Relaxed structures from a DFT study of these cases:
- bulk tetragonal (P4mm) PbZr0.5Ti0.5O3; ordered alloy, stress-free
- bulk cubic perovskite SrVO3; stress-free
- a shorted capacitor of tetragonal (P4mm) PbZr0.5Ti0.5O3 (001) between SrO-ended SrVO3(001) electrodes; 17 cation planes thick, ending in (Zr,Ti)O2, ordered alloy, cubic perovskite SrVO3 strained to fit the film, abrupt single-domain model

They can include metastable forms, forms that only their symmetry keeps from distorting, and reference structures, such as a clean host or a free molecule. Many lattices were held, and may come from another functional. Learned potentials proposed many of the starting structures, and made any amorphous part.

A periodic stack of film and electrode (72 O, 16 Pb, 8 Sr, 9 Ti, 6 V and 9 Zr atoms), relaxed in r2SCAN+rVV10 with its third lattice vector free:
120
Lattice="5.6398 0 0 0 5.6398 0 0 0 48.9541" pbc="T T T"
Pb 0 0 -0.005
Pb 2.82 2.82 -0.005
O 1.361 1.459 1.642
O 4.279 1.459 1.642
O 1.361 4.181 1.642
O 4.279 4.181 1.642
Zr 2.82 0 1.888
Ti 0 2.82 1.969
O 0 2.82 3.757
O 2.82 0 3.905
Pb 0 0 4.198
Pb 2.82 2.82 4.198
O 1.362 1.458 5.837
O 4.278 1.458 5.837
O 1.362 4.181 5.837
O 4.278 4.181 5.837
Zr 2.82 0 6.074
Ti 0 2.82 6.163
O 0 2.82 7.95
O 2.82 0 8.096
Pb 0 0 8.392
Pb 2.82 2.82 8.392
O 1.362 1.458 10.03
O 4.278 1.458 10.03
O 1.362 4.181 10.03
O 4.278 4.181 10.03
Zr 2.82 0 10.265
Ti 0 2.82 10.358
O 0 2.82 12.144
O 2.82 0 12.289
Pb 0 0 12.586
Pb 2.82 2.82 12.586
O 1.362 1.458 14.224
O 4.278 1.458 14.224
O 1.362 4.181 14.224
O 4.278 4.181 14.224
Zr 2.82 0 14.459
Ti 0 2.82 14.552
O 0 2.82 16.338
O 2.82 0 16.484
Pb 0 0 16.781
Pb 2.82 2.82 16.781
O 1.362 1.458 18.42
O 4.278 1.458 18.42
O 1.362 4.181 18.42
O 4.278 4.181 18.42
Zr 2.82 0 18.655
Ti 0 2.82 18.749
O 0 2.82 20.535
O 2.82 0 20.68
Pb 0 0 20.979
Pb 2.82 2.82 20.979
O 1.362 1.458 22.619
O 4.278 1.458 22.619
O 1.362 4.181 22.619
O 4.278 4.181 22.619
Zr 2.82 0 22.851
Ti 0 2.82 22.949
O 0 2.82 24.734
O 2.82 0 24.878
Pb 0 0 25.182
Pb 2.82 2.82 25.182
O 1.358 1.461 26.822
O 4.281 1.461 26.822
O 1.358 4.178 26.822
O 4.281 4.178 26.822
Zr 2.82 0 27.045
Ti 0 2.82 27.156
O 0 2.82 28.953
O 2.82 0 29.065
Pb 0 0 29.382
Pb 2.82 2.82 29.382
O 1.36 1.46 31.059
O 4.28 1.46 31.059
O 1.36 4.18 31.059
O 4.28 4.18 31.059
Zr 2.82 0 31.244
Ti 0 2.82 31.335
O 0 2.82 33.133
O 2.82 0 33.218
Sr 0 0 33.504
Sr 2.82 2.82 33.504
O 1.407 1.413 35.137
O 4.233 1.413 35.137
O 1.407 4.226 35.137
O 4.233 4.226 35.137
V 2.82 0 35.231
V 0 2.82 35.234
O 2.82 0 37.042
O 0 2.82 37.034
Sr 0 0 37.149
Sr 2.82 2.82 37.149
V 2.82 0 38.932
O 1.41 1.41 38.9
O 4.23 1.41 38.9
V 0 2.82 38.94
O 1.41 4.23 38.9
O 4.23 4.23 38.9
O 2.82 0 40.777
O 0 2.82 40.763
Sr 0 0 40.866
Sr 2.82 2.82 40.866
O 1.411 1.409 42.609
O 4.229 1.409 42.609
O 1.411 4.231 42.609
O 4.229 4.231 42.609
V 2.82 0 42.688
V 0 2.82 42.716
O 2.82 0 44.431
O 0 2.82 44.416
Sr 0 0 44.699
Sr 2.82 2.82 44.699
O 1.367 1.453 46.368
O 4.273 1.453 46.368
O 1.367 4.186 46.368
O 4.273 4.186 46.368
Zr 2.82 0 46.683
Ti 0 2.82 46.729
O 0 2.82 48.518
O 2.82 0 48.673
